## tetragonal Sr2Cu2ZnO2S2(100) surface (I4/mmm, No. 139), 4.0 Å film
DFT-PBEsol results
E_surf: 0.81 J/m²

## trigonal ordered Cd0.5Hg0.5S0.5Se0.5(11-20) surface (P3m1, No. 156), 6.3 Å film
PET-OMat-S+D3(BJ) (machine-learned potential) results
E_surf: 0.38 J/m²

## orthorhombic ordered InP0.4As0.2Sb0.4(100) surface (Imm2, No. 44), 6.5 Å film
DFT-PBEsol results
E_surf: 0.56 J/m²

## tetragonal Ni2Si(100) surface (P4/nmm, No. 129), 15.3 Å film
DFT (LDA) results
remark: doubtful: it includes the strain energy of another functional's geometry
E_surf: 2.23 J/m²

## tetragonal PdZrAs2(100) surface (P4/nmm, No. 129), 13.5 Å film
DFT-PBEsol results
E_surf: 1.43 J/m²

## Mo2VO6 (P42/mnm), (001) surface, 8.3 Å film
DFT-PBEsol results
E_surf: 1.46 J/m²

## Rh4InSn6 (I-42m), (001) surface, 9.7 Å film
DFT-r2SCAN results
E_surf: 0.95 J/m²

## tetragonal Rh2AgGa2(100) surface (P4/mbm, No. 127), 14.2 Å film
DFT-PBEsol results
E_surf: 1.88 J/m²

## rhombohedral In5Sn(10-10) surface (R32, No. 155), 8.2 Å film
DFT-HSE06 results
remark: doubtful: it includes the strain energy of another functional's geometry
E_surf: 0.36 J/m²

## orthorhombic Pt5Pd4(010) surface (Immm, No. 71), 16.5 Å film
rMS-RPBEl results
remark: doubtful: it includes the strain energy of another functional's geometry
E_surf: 2.05 J/m²

## orthorhombic Mg2Pt3Al(010) surface (Cmmm, No. 65), 12.3 Å film
DFT (LDA) results
remark: doubtful: it includes the strain energy of another functional's geometry
E_surf: 2.02 J/m²

## Fe2Co (I4/mmm), (110) surface, 4.0 Å film
DFT-HSE06 results
remark: doubtful: it includes the strain energy of another functional's geometry
E_surf: 2.51 J/m²

## trigonal NaAg2TlSe2(11-20) surface (P-3m1, No. 164), 6.7 Å film
MS1 results
remark: doubtful: it includes the strain energy of another functional's geometry
E_surf: 0.36 J/m²

## B2 ThSb(110) surface, 10.8 Å film
DFT-PBEsol results
E_surf: 0.88 J/m²

## SrCa5O6 (C2/m), (010) surface, 15.4 Å film
SOGGA results
remark: doubtful: it includes the strain energy of another functional's geometry
E_surf: 1.64 J/m²

## La8CuSn2 (P-1), (010) surface, 6.4 Å film
SG4 results
remark: doubtful: it includes the strain energy of another functional's geometry
E_surf: 0.94 J/m²